DFT results

crystal, symmetry, functional, result
RbAl2Br8, C2/m, r2SCAN+rVV10, states at the Fermi level per eV per atom of its element (Al 3p) 0.007; states at the Fermi level per eV per atom of its element (Br 4p) 0.39
AgZn3Al, Cm, DFT (r2SCAN), states at the Fermi level per eV per atom of its element (Ag 4d) 0.046; states at the Fermi level per eV per atom of its element (Zn 3d) 0.009; states at the Fermi level per eV per atom of its element (Al 3p) 0.32
Hf8Co2Pt, C2/m, DFT (r2SCAN), states at the Fermi level per eV per atom of its element (Hf 5d) 0.54; states at the Fermi level per eV per atom of its element (Co 3d) 0.25; states at the Fermi level per eV per atom of its element (Pt 5d) 0.35
La5CoIn2, Pbam, DFT (r2SCAN), states at the Fermi level per eV per atom of its element (La 5d) 0.84; states at the Fermi level per eV per atom of its element (La 4f) 0.088; states at the Fermi level per eV per atom of its element (Co 3d) 0.31; states at the Fermi level per eV per atom of its element (In 5s) 0.016; states at the Fermi level per eV per atom of its element (In 5p) 0.74
Ba2Nd2Co4O11, P2/m, r2SCAN+U, states at the Fermi level per eV per atom of its element (Ba 5d) 0.003; states at the Fermi level per eV per atom of its element (Nd 5d) 0.009; states at the Fermi level per eV per atom of its element (Co 3d) 0.17; states at the Fermi level per eV per atom of its element (O 2p) 0.11
Ba2ZnInN, P2_1/m, r2SCAN+rVV10, states at the Fermi level per eV per atom of its element (Ba 5d) 0.32; states at the Fermi level per eV per atom of its element (Zn 3d) 0.016; states at the Fermi level per eV per atom of its element (In 5s) 0.031; states at the Fermi level per eV per atom of its element (In 5p) 1.25; states at the Fermi level per eV per atom of its element (N 2p) 0.18
YGa5, Cmmm, DFT (r2SCAN), states at the Fermi level per eV per atom of its element (Y 4d) 0.48; states at the Fermi level per eV per atom of its element (Ga 4s) 0.081; states at the Fermi level per eV per atom of its element (Ga 4p) 0.27
Y5ZrZn4, P4/mmm, DFT (r2SCAN), states at the Fermi level per eV per atom of its element (Y 4d) 1.20; states at the Fermi level per eV per atom of its element (Zr 4d) 0.78; states at the Fermi level per eV per atom of its element (Zn 3d) 0.022
Ta5VW6, Immm, DFT (r2SCAN), states at the Fermi level per eV per atom of its element (Ta 5d) 0.51; states at the Fermi level per eV per atom of its element (V 3d) 0.88; states at the Fermi level per eV per atom of its element (W 5d) 0.75
Rb4AuO, Cmcm, r2SCAN+rVV10, states at the Fermi level per eV per atom of its element (Au 5d) 0.002; states at the Fermi level per eV per atom of its element (O 2p) 0.057
Hf2FeAs2, P6_3/mmc, DFT (r2SCAN), states at the Fermi level per eV per atom of its element (Hf 5d) 0.58; states at the Fermi level per eV per atom of its element (Fe 3d) 0.86; states at the Fermi level per eV per atom of its element (As 4s) 0.013; states at the Fermi level per eV per atom of its element (As 4p) 0.12
La6RuIrPt2, R3, DFT (r2SCAN), states at the Fermi level per eV per atom of its element (La 5d) 0.67; states at the Fermi level per eV per atom of its element (La 4f) 0.073; states at the Fermi level per eV per atom of its element (Ru 4d) 0.22; states at the Fermi level per eV per atom of its element (Ir 5d) 0.15; states at the Fermi level per eV per atom of its element (Pt 5d) 0.088